First-principles data

NH3(ads) on Ru(0001) precovered with cyclopentadienyl (Cp) groups at 1.3 per nm² (in-plane cell area 1.59 nm²) was studied in r²SCAN+rVV10//rev-vdW-DF2 (remark: the same calculation in rev-vdW-DF2 missed its lab check on clean surfaces), where its adsorption energy (negative if bound) equals -1.14 eV.

Within HSE06 on r²SCAN geometries, an In atom (with a share of the trapped electrons; neighbours O at 2.13, 2.21, 2.29 and 2.49 Å; nearest metal In at 2.88 Å; 2.21 Å from the defect) at an O vacancy (charge 0; the missing O was bonded to 3 In and 1 Ga; nearest metals In at 1.9 Å, In at 2.2 Å, In at 2.5 Å, Ga at 3.1 Å and Ga at 3.5 Å) in indium gallium oxide (amorphous, 3 In per 1 Ga) (remark: such values missed their lab check, which had only other elements; a learned potential made the glass; it may ionize in a larger cell; includes a lasting rearrangement of the glass) is found to have a quadrupole coupling C_Q of ¹¹⁵In of -282 MHz and a field-gradient asymmetry η of 0.07.

Within rev-vdW-DF2//r²SCAN+rVV10, the reaction C5H7O2* + H2O → Hacac + OH* at a full inhibitor layer of acetylacetone (enol) (bound by Hacac → C5H7O2* + ½ H2; 3.3 per nm²) on bare Mo(110) surface (A = 1.54 nm² per cell) (remark: r2SCAN+rVV10 missed its lab check on layers' densities and losses; a higher saddle may lie on the way; the reference surface relaxed to a lower form) is found to have a transition-state energy (relative to the separated reactants) of 0.50 eV.

Within scalar-relativistic PBE0, an isolated Kr⁰–Re⁰ atom pair (lowest-lying state found, central collision (b = 0), energy in the centre-of-mass frame) (remark: not checked against measurements) is found to have a distance of closest approach (at 300 eV) of 0.936 Å, a distance of closest approach (at 1000 eV) of 0.689 Å and a distance of closest approach (at 3000 eV) of 0.508 Å.

Within LAK on r²SCAN geometries, a Ga atom (bonded to 4 O; 3.02 Å from the defect) at interstitial H (charge +1; as a hydroxyl; nearest metals In at 2.5 Å, Ga at 2.5 Å, In at 2.6 Å, Ga at 3.0 Å and Ga at 3.0 Å) in amorphous In-Ga-Zn oxide (In:Ga:Zn = 1:2:1) (remark: such values missed their lab check; a learned potential made the glass; includes a lasting rearrangement of the glass) is found to have a quadrupole coupling C_Q of ⁷¹Ga of 13.2 MHz.

an O vacancy with added Cl near the interface of amorphous SiO2 on amorphous InGaZnO4 (1.6 Å into the amorphous SiO2 from interface 1) was studied in HSE06 (remark: one site in one model; includes a wider rearrangement of the stack; not checked against measurements), where its binding energy (positive if bound) relative to a free Cl atom (Fermi level at the VBM of amorphous InGaZnO4) equals 0.87 eV, its binding energy (positive if bound) relative to a free Cl atom (Fermi level at mid-gap of amorphous InGaZnO4) equals 2.18 eV and its binding energy (positive if bound) relative to a free Cl atom (Fermi level at the CBM of amorphous InGaZnO4) equals 3.49 eV.

Within r2SCAN, an As interstitial in β-silicon nitride (P63/m) is found to have a Bader charge of the As atom (defect charge +3) of 1.20 e, a Bader charge of the As atom (defect charge +2) of 0.84 e, a Bader charge of the As atom (defect charge +1) of 0.35 e, a Bader charge of the As atom (defect charge 0) of -0.12 e, a Bader charge of the As atom (defect charge -1) of -0.70 e and a Bader charge of the As atom (defect charge -3) of -1.53 e.

Within LDA, perovskite-structured KTaO3 (stress-free, space group Pm-3m, pseudocubic axes a ≤ b ≤ c) (remark: the same calculation in PBEsol on the r2SCAN+rVV10 structure missed its lab check) is found to have an optical permittivity along a of 5.48, an optical permittivity along b of 5.48 and an optical permittivity along c of 5.48.